Calculated properties

1. omega-hafnium: PBEsol + spin-orbit coupling plasma energy (a) 3.9 eV, plasma energy (c) 3.5 eV
2. cesium copper aluminum fluoride (CsCuAlF6) (space group Pnma): DFT (r2SCAN) (remark: has imaginary modes; without LO-TO splitting) highest zone-center phonon frequency 690 cm⁻¹
3. tricalcium tungstate (space group R-3): DFT (r2SCAN) formation energy -3.07 eV per atom [observed: Ca3WO6 (P21/c): formation enthalpy = -3.0372 eV/atom (298 K)]
4. nickel iron oxide (NiFeO3) (space group R3): r²SCAN+U and HSE06 elastic constant (C15) 3.3 GPa